{"compound": "adsorbate-free Ir(111) surface", "system": "ordered monolayer of the alkyne C8H6 (R-C≡CH → RCC* + ½ H2, R = phenyl)", "method": "r2SCAN+rVV10 on rev-vdW-DF2 geometries", "remark": "this kind of calculation missed its lab check", "packing density with the lowest energy per molecule (out of 3.93, 4.49 and 5.24) [molecules/nm²]": 3.93}
{"compound": "hydroxylated beta-Ga2O3 (010) surface with 5.8 terminal and 5.8 bridging OH groups per square nanometre", "system": "reaction O-H* + Ga(NEt2)3 → O-Ga(NEt2)2* + HNEt2 (first ligand exchange), 1.37 nm² slab cell", "method": "rev-vdW-DF2//r2SCAN+rVV10", "remark": "not checked against measurements", "adsorption energy before reaction (negative if bound) [eV]": -1.50, "reaction energy (from the separated reactants to the separated products, at the best site found) [eV]": -1.58, "reaction energy (from the separated reactants to the adsorbed products, before desorption) [eV]": -1.45}